DFT results

Compound; Space group; Functional; Remark; Formation energy referenced to the Cm phases of W2MoN3 and W2CrN3 [meV atom⁻¹]
MoCrW4N6; P1, triclinic; r2SCAN meta-GGA; doubtful: it includes the strain energy of another functional's geometry; -7.212